Computed values

PET-OMat-S (machine-learned potential) gives the (010) surface of VW2N3 (space group Amm2) (4.3 Å film) a surface formation energy of 2.34 J/m².